CsNbTe4Tl2(100) slab (I-42m), 12.3 Å film; HISS; computed Eg^dir: 1.974 eV
Pd3V2S8 (P-3m1), sheet, 2 layers; GW (G₀W₀@r²SCAN); computed Eg^dir: 2.977 eV
AsITe (P21/m); LDA; computed Eg^dir: 0.876 eV
La2WO6 (Pmn21); r2SCAN; computed Eg^dir: 3.310 eV